{"compound": "O vacancy with 2 La occupying the place of 2 neighboring Hf in the interfacial region of amorphous HfO2 on amorphous In2O3", "system": "z = 5.4 Å into amorphous HfO2, with z = 0 at interface 1", "method": "HSE06 hybrid DFT", "remark": "one site in one model; a metastable level; this method missed its lab check", "E(+2/+1) − E_V, with E_V of amorphous In2O3 [eV]": 1.82, "E(+1/0) − E_V, with E_V of amorphous In2O3 [eV]": 0.55}